Formula; Space group; Case; Theory; Remark; Substitutional energy [eV]
Ru2B3; P63/mmc; Ge substituting for Ru, 1 in 16; PET-OMat-S (machine-learned potential); -; 4.68
AuCTi3; Pm-3m, No. 221; magnesium atom occupying a titanium lattice site, 1 out of 21; DFT-PBEsol; -; 1.43
CdPb2S2Se; I4/mmm, No. 139; bismuth atom occupying a lead lattice site, 1 out of 10; DFT (LDA); doubtful: it includes the strain energy of another functional's geometry; 0.70
trigonal GST-147; -; palladium atom occupying an antimony lattice site (site 2 of 2), 1 out of 16; MS-B86bl; doubtful: it includes the strain energy of another functional's geometry; 0.25
gamma-molybdenum monocarbide; P-6m2, No. 187; magnesium atom occupying a molybdenum lattice site, 1 out of 18; DFT-PBEsol; -; 3.76
Al6CoRh2Ru3; C2/m, No. 12; palladium atom occupying a ruthenium lattice site (site 1 of 2), 1 out of 6; DFT-r2SCAN; -; -0.59
Cu3Nb4; Cmmm, No. 65; cobalt atom occupying a copper lattice site, 1 out of 12; DFT-r2SCAN; -; 0.03
AlAuTi; I4mm, No. 107; silicon atom occupying an aluminum lattice site, 1 out of 9; DFT-r2SCAN; -; 0.43
BaZrAs2O8; P-3; Si substituting for As, 1 in 6; r²SCAN+D3(BJ); -; -2.47
GaLa3; P63/mmc, No. 194; aluminum atom occupying a gallium lattice site, 1 out of 6; DFT-HSE06; doubtful: it includes the strain energy of another functional's geometry; 0.25
ilmenite-type magnesium titanate; -; sodium atom occupying a titanium lattice site, 1 out of 8; SevenNet-l3i5 (machine-learned potential); -; 10.39
CaCdHP; P63mc, No. 186; lutetium atom occupying a calcium lattice site, 1 out of 8; DFT-r2SCAN; doubtful; 1.04